First-principles data

Q: What does GGA-PBEsol give for a (111) slab of Tl₃Ca in Pm3̄m (16.5 Å film)?
A: The work function is 3.56 eV.

Q: What does TM give for RhCaP in P2₁3?
A: The electronic DOS in a window of about ±0.4 eV centered on the Fermi energy is 0.315 states/eV per atom.